DFT results

| Formula | Space group | System | Functional | Result |
|---|---|---|---|---|
| Zn<sub>2</sub>Rh<sub>3</sub>Sb(11-20) surface | P-3m1 | 8.7 Å film | SCAN+rVV10 | WF 4.94 eV |
| Mo<sub>2</sub>V(110) surface | Cmcm | 12.0 Å film | GAM | D(E) averaged from about 0.2 eV below to about 0.2 eV above E<sub>F</sub> 0.902 states/eV per atom |